Simulation summary

| Formula | Symmetry | Theory | Result |
|---|---|---|---|
| AlCo4Fe3 | P4/mmm, no. 123 | r²SCAN | magnetization μ_0M (r2SCAN) 1.90 T |
| Fe3Co4 | I4/mmm | r²SCAN | magnetization μ_0M (r2SCAN) 2.36 T; μ0H_a (r2SCAN, self-consistent) -0.2 T; upper bound on the magnetic energy product calculated self-consistently with r²SCAN 0 kJ/m³; self-consistent magnetic hardness factor κ at the r2SCAN level 0.00 |
| Mn2YB6 | Immm, no. 71 | r²SCAN | magnetization μ_0M (r2SCAN) 0.00 T |
| ScFe3B2 | P6/mmm | r²SCAN | magnetization μ_0M (r2SCAN) 0.84 T |